DFT results

The point defect N<sub>B</sub> in boron nitride (F-43m) (charge -1, spin 1/2, about Cs symmetry, nucleus: B with 4 N at 1.55 to 1.61 Å, 3.11 Å from the atom with the most spin, mean of 2 alike) was studied in HSE06, where its ¹¹B quadrupolar coupling constant C<sub>Q</sub> equals 0.51 MHz, its η<sub>EFG</sub> equals 0.80, its spin density integrated over the atom's Voronoi cell equals 0.003 electrons, its net s-electron spin within the atom's projector augmented-wave sphere equals 0.001 electrons and its p-orbital spin population in the atom's PAW sphere equals 0.002 electrons.